First-principles data

Ba2Cd2P2O (I4/mmm) was studied in GGA-PBEsol, where its lowest optical phonon at the zone centre (negative if imaginary) equals 16.10 cm⁻¹.
Mg8SeSTe6 (Pm) (-2% uniaxial strain along [010]) was studied in r²SCAN, where its lowest optical phonon at the zone centre (negative if imaginary) equals 41.58 cm⁻¹.
Within PET-OMAD-S (machine-learned potential), tetragonal Li1 Ti2 (I4/mmm, No. 139) is found to have a lowest optical phonon at the zone centre (negative if imaginary) of 172.2 cm⁻¹.
rhombohedral Ga4 P4 S1 Zn1 (R3m, No. 160) was studied in r²SCAN, where its lowest optical phonon at the zone centre (negative if imaginary) equals 57.55 cm⁻¹.
NbPt2 (Immm) (+1.6% biaxial strain in the (001) plane) was studied in r²SCAN, where its lowest optical phonon at the zone centre (negative if imaginary) equals 96.76 cm⁻¹.
Within PET-OMAD-S (machine-learned potential), rhombohedral Al1 C1 Hf2 (R-3m, No. 166) is found to have a lowest optical phonon at the zone centre (negative if imaginary) of 128.9 cm⁻¹.
TaNb3As2P2 (Cm) (-2.4% biaxial strain in the (001) plane) was studied in MACE-MPA-0 (machine-learned potential), where its lowest optical phonon at the zone centre (negative if imaginary) equals 111.6 cm⁻¹.
trigonal Nb1 O9 Sn2 Sr3 (P-3m1, No. 164) was studied in HSE (remark: doubtful: the run may have ended in a false, metastable or unconverged electronic or spin state), where its lowest optical phonon at the zone centre (negative if imaginary) equals -474.9 cm⁻¹.
monoclinic Ac1 La1 S2 Se2 Tl2 (P2/m, No. 10) (sheared by +2.25% between the [010] and [100] axes) was studied in r²SCAN, where its lowest optical phonon at the zone centre (negative if imaginary) equals 18.36 cm⁻¹, its mean electronic relative permittivity equals 6.374 and its long-wavelength refractive index (mean over directions) equals 2.525.
L10 NiFe (P4/mmm) was studied in HISS (remark: doubtful: the cell isn't fully relaxed), where its lowest optical phonon at the zone centre (negative if imaginary) equals 227.0 cm⁻¹.
Within GGA-PBEsol, chalcopyrite AuInTe2 is found to have a lowest optical phonon at the zone centre (negative if imaginary) of 21.89 cm⁻¹.
CsScS2 (P63/mmc) (-4.5% uniaxial strain along [1-100]) was studied in HISS, where its lowest optical phonon at the zone centre (negative if imaginary) equals 48.64 cm⁻¹.
Within MACE-MPA-0 (machine-learned potential), 27R-SiC (-3% uniaxial strain parallel to [1-100]) is found to have a lowest optical phonon at the zone centre (negative if imaginary) of 91.27 cm⁻¹.
orthorhombic Cd1 Mg2 Se1 Te2 (C222, No. 21) was studied in GGA-PBEsol, where its lowest optical phonon at the zone centre (negative if imaginary) equals 13.24 cm⁻¹.
monoclinic Hg3 K6 O1 (C2/m, No. 12) (under 3 GPa pressure) was studied in r²SCAN, where its lowest optical phonon at the zone centre (negative if imaginary) equals 23.15 cm⁻¹.
Within PET-OMat-S (machine-learned potential), tetragonal Ag1 Ti1 Zr1 (I4mm, No. 107) (+2% [100] uniaxial strain, lateral dimensions fixed) is found to have a lowest optical phonon at the zone centre (negative if imaginary) of 110.7 cm⁻¹.